First-principles data

At the PBE+U level, Sr3Eu2Ga9 in R-3m, #166 shows a max. atomic spin moment m_s of 6.750 μ_B.